Formula, Symmetry, Case, Functional, Mass of O2 liberated in step 1 per unit mass of starting material [%]
K3PtO4, Pnnm, -, r2SCAN meta-GGA, 2.1
Sr2FeTiO6, P4/mmm, "species: O2, start: crystal", r²SCANh, 1.4
MnSn3O8, P2/c, -, r²SCAN+rVV10, 1.8
CoGeTeO6, Cm, -, r²SCAN+U, 3.9
Ba6La3Cu6Ta3O25, Pmm2, -, r2SCAN meta-GGA, 0.6
PbTi2O6, C2/m, -, r²SCAN+U, 2.7
Bi4CrWO12, C2, -, r²SCAN+U, 0.4
Bi4W2TeO15, P1, -, r²SCAN+U, 0.5
Sr4Co3TeO12, R-3, -, r²SCAN+U, 1.3
CoTiTaO6, P42nm, -, r²SCAN+U, 1.4
Ba2ZnNiO5, Amm2, -, r²SCAN+U, 3.3
Sr8MgFe4WO20, P4/n, -, r²SCAN+U, 0.4
SrLaCuTiO6, Pmma, -, r²SCAN+U, 1.2
Hg4Ti6Ta4O25, P2, -, r²SCAN+U, 2.2
K4IrO5, I4, -, r2SCAN meta-GGA, 3.7